First-principles data

At the DFT-HSE06 level, rhombohedral TlSbTe2 [R-3m] (remark: without spin-orbit coupling) shows a theoretical bandgap energy of 0.3 eV.